## Mg-Cu-Bi compound MgCu<sub>4</sub>Bi (F-43m, no. 216), platinum on the copper site, 1 out of 16
r2SCAN results
near-Fermi-level density of states (DOS, window half-width ≈ 0.4 eV): 0.319 states/eV per atom

## Ca<sub>5</sub>InSi<sub>2</sub> (calcium indium silicide) (Fmmm, no. 69), neutral silicon self-interstitial, pure-element reservoirs, 32-atom supercell
r2SCAN+SOC results
remark: doubtful: it includes the strain energy of another functional's geometry
E<sub>f</sub>: 0.50 eV